Calculated properties

According to DD-RSH-CAM, Al2Ga6P7Sb [P1, no. 1] has a calculated widest gap near the Fermi level of 1.448 eV and a calculated gap between filled and empty levels of 1.448 eV.
At the r2SCAN meta-GGA level, GaIn2N5Sc2 [Immm, no. 71] shows a calculated widest gap near the Fermi level of 1.364 eV and a calculated gap between filled and empty levels of 1.364 eV.
At the HSE06 hybrid DFT level, a neutral vacancy on the Nb sublattice in Ba2NbO6Tl [R-3, no. 148] (simulation box of 40 atoms) shows a calculated widest gap near the Fermi level of 2.627 eV and a calculated gap between filled and empty levels of 0.000 eV.
At the HSE06 hybrid DFT level, a neutral vacancy on the F sublattice in CrF4Sr [I4/mcm, no. 140] (simulation box of 24 atoms) shows a calculated widest gap near the Fermi level of 1.790 eV, a calculated gap between filled and empty levels of 1.790 eV, a net spin moment of the cell of 17 μB and a largest spin moment on one atom of 3.522 μB.
As measured, undoped CuInS2 (chalcopyrite, I-42d) has a band gap of 1.5 eV. According to HSE06 hybrid DFT, a Bi dopant on an In site in chalcopyrite CuInS2 (sublattice concentration 1/8) has a calculated widest gap near the Fermi level of 1.208 eV and a calculated gap between filled and empty levels of 1.208 eV.
According to HLE17, a neutral vacancy on the P sublattice (site 2 of 2) in KMg2NaP2 [P4mm, no. 99] (simulation box of 24 atoms) has a calculated widest gap near the Fermi level of 0.544 eV and a calculated gap between filled and empty levels of 0.101 eV.
According to HSE06 hybrid DFT, SSe2Y2 [Cmcm, no. 63] has a calculated widest gap near the Fermi level of 1.296 eV and a calculated gap between filled and empty levels of 1.296 eV.
At the CAM-B3LYP level, Al2InSb3 [Pm, no. 6] shows a calculated widest gap near the Fermi level of 3.912 eV and a calculated gap between filled and empty levels of 3.912 eV.
According to HSE06 hybrid DFT, a Sb dopant on a S site (site 1 of 6) in CdS6Se2Zn7 [Cm, no. 8] (sublattice concentration 1/12) (remark: doubtful: a missing or small moment may come from starting with too little spin, or none) has a calculated widest gap near the Fermi level of 1.394 eV, a net spin moment of the cell of 0.000 μB and a largest spin moment on one atom of 0.000 μB.
According to HSE06 hybrid DFT, a neutral vacancy on the Zn sublattice in Cd3Se3TeZn [Pmm2, no. 25] (simulation box of 32 atoms) (remark: doubtful: the run may have ended in a false, metastable or unconverged electronic or spin state) has a calculated widest gap near the Fermi level of 1.435 eV and a calculated gap between filled and empty levels of 0.000 eV.
At the HSE06 hybrid DFT level, Mg5S9SbZn3 [P1, no. 1] (middle dopant–dopant configuration) shows a calculated widest gap near the Fermi level of 1.316 eV and a calculated gap between filled and empty levels of 1.316 eV.
At the HSE06 hybrid DFT level, a neutral Hg vacancy (site 1 of 3) in Cd4Hg3ZnS8 [Pm] (32-atom cell) (remark: doubtful: the run may have ended in a false, metastable or unconverged electronic or spin state) shows a calculated widest gap near the Fermi level of 1.585 eV and a calculated gap between filled and empty levels of 0.000 eV.
According to HSE06 hybrid DFT, a neutral Ga-on-P antisite defect (next to 2 Ga and 2 In) in As3GaIn4P2 [P1, no. 1] (simulation box of 30 atoms) has a calculated widest gap near the Fermi level of 0.407 eV and a calculated gap between filled and empty levels of 0.000 eV.
At the GGA-PBEsol level, an As dopant on a P site in Ag2HPS4 [P1, no. 1] (sublattice concentration 1/4) shows a calculated widest gap near the Fermi level of 1.179 eV and a calculated gap between filled and empty levels of 1.179 eV.
According to DD-PBE0, a neutral Bi vacancy (site 2 of 2) in ZnBi2MnO6 [R3] (30-atom cell) has a calculated widest gap near the Fermi level of 0.836 eV, a calculated gap between filled and empty levels of 0.836 eV, a net spin moment of the cell of 6 μB and a largest spin moment on one atom of 2.797 μB.
At the HSE06 hybrid DFT level, a Ge dopant on a C site in C3Sc4 [I-43d, no. 220] (sublattice concentration 1/12) shows a calculated widest gap near the Fermi level of 0.830 eV and a calculated gap between filled and empty levels of 0.830 eV.
As measured, undoped CSi (6H, P63mc) has a band gap of 3.0 eV (300 K). At the HISS level, a Cr dopant on a Si site (site 3 of 3) in 6H-CSi (sublattice concentration 1/24) shows a calculated widest gap near the Fermi level of 2.894 eV, a calculated gap between filled and empty levels of 2.894 eV, a net spin moment of the cell of 2 μB and a largest spin moment on one atom of 2.005 μB.
At the HSE06 hybrid DFT level, a neutral vacancy on the Sc sublattice (site 1 of 2) in Al3GaN6Sc2 [P3m1, no. 156] (simulation box of 48 atoms) (remark: doubtful: the moment doesn't fit the electron count, so bands are partly filled on this k-mesh) shows a calculated widest gap near the Fermi level of 2.026 eV, a calculated gap between filled and empty levels of 0.000 eV, a net spin moment of the cell of 2.5 μB and a largest spin moment on one atom of 0.268 μB.
According to HSE06 hybrid DFT, a Ba dopant on a Sr site (site 1 of 2) in S5SeSr6 [C2/m, no. 12] (sublattice concentration 1/24) has a calculated widest gap near the Fermi level of 3.390 eV and a calculated gap between filled and empty levels of 3.390 eV.
As measured, undoped MgO3Si (enstatite, Pbca) has a band gap of 8.8 eV (300 K, normal-incidence specular reflectance). According to HISS, a Mn dopant on a Si site in akimotoite (MgO3Si) (sublattice concentration 1/8) has a calculated widest gap near the Fermi level of 5.418 eV, a calculated gap between filled and empty levels of 5.418 eV, a net spin moment of the cell of 3 μB and a largest spin moment on one atom of 2.764 μB.
At the r²SCAN+rVV10 level, a S dopant on a Cl site in ClTe2ThTl [P-1, no. 2] (sublattice concentration 1/6) shows a calculated widest gap near the Fermi level of 1.718 eV and a calculated gap between filled and empty levels of 0.000 eV.
At the HSE06 hybrid DFT level, a neutral vacancy on the S sublattice (next to 1 Ta and 2 W) in a sheet of MoS10Ta2W2 (simulation box of 30 atoms) shows a calculated widest gap near the Fermi level of 0.965 eV and a calculated gap between filled and empty levels of 0.292 eV.
In the lab, undoped O3W (phase not stated) shows a band gap of 2.8 eV (indirect, approximate). At the r2SCAN meta-GGA level, a Ti dopant on a W site in tetragonal O3W [P4/ncc, no. 130] (sublattice concentration 1/8) shows a calculated widest gap near the Fermi level of 0.792 eV and a calculated gap between filled and empty levels of 0.000 eV.
At the r2SCAN meta-GGA level, a Te dopant on a Ta site in orthorhombic LaO4Ta (x_Te = 25%) (remark: doubtful) shows a calculated widest gap near the Fermi level of 1.598 eV.
According to HSE06 hybrid DFT, a neutral Sb-on-In antisite defect in BrInO4Sb2 [P4/mmm, no. 123] (simulation box of 32 atoms) has a calculated widest gap near the Fermi level of 1.757 eV and a calculated gap between filled and empty levels of 1.757 eV.
As measured, As2SnZn (I-42d) has a band gap of 0.73 eV (chalcopyrite, 300 K). According to r²SCAN50, chalcopyrite As2SnZn [I-42d, no. 122] has a calculated widest gap near the Fermi level of 3.018 eV and a calculated gap between filled and empty levels of 3.018 eV.
At the MS1 level, Bi3BrO4 [P4/mmm, no. 123] shows a calculated widest gap near the Fermi level of 1.231 eV and a calculated gap between filled and empty levels of 1.231 eV.
As measured, undoped AgGaO2 (α, delafossite, R-3m) has a band gap of 2.38 eV. According to DD-r²SCANH, Sb substituting for Ga in α-AgGaO2 [R-3m] (1 in 7) has a calculated widest gap near the Fermi level of 1.036 eV and a calculated gap between filled and empty levels of 0.000 eV.
At the HSE06 hybrid DFT level, Pb7SnS6Se2 [P-1] shows a calculated widest gap near the Fermi level of 0.664 eV and a calculated gap between filled and empty levels of 0.664 eV.
At the HSE06 hybrid DFT level, neutral O at an interstitial site in P3RbZn4 [R-3m, no. 166] (simulation box of 32 atoms) shows a calculated widest gap near the Fermi level of 1.269 eV and a calculated gap between filled and empty levels of 1.269 eV.
At the r²SCANh level, a neutral vacancy on the In sublattice in Al3As5In3P [R3, no. 146] (simulation box of 24 atoms) (remark: doubtful: the moment doesn't fit the electron count, so bands are partly filled on this k-mesh) shows a calculated widest gap near the Fermi level of 0.790 eV, a calculated gap between filled and empty levels of 0.000 eV, a net spin moment of the cell of 2 μB and a largest spin moment on one atom of 0.447 μB.
According to DFT-LDA, F substituting for O (2-fold site) in ZnP2O4H4 [Pmma] (1 in 16) has a calculated widest gap near the Fermi level of 3.559 eV and a calculated gap between filled and empty levels of 0.000 eV.